DFT results

HSE06 on r2SCAN geometries gives an O atom (bonded to 1 In, 1 Ga and 1 Zn; 3.89 Å from the defect) at interstitial H (charge -1; as H on metal; nearest metals Zn at 1.7 Å, In at 1.8 Å, Zn at 2.9 Å, Ga at 3.2 Å and In at 3.4 Å) in InGaZnO<sub>4</sub> quenched into the amorphous state at 270 K ps⁻¹ (remark: such values missed their lab check; a learned potential made the glass; usually not the lowest form at this charge; includes a lasting rearrangement of the glass; the sign means little, as η is near 1) a ¹⁷O QCC (C_Q) of 5.18 MHz.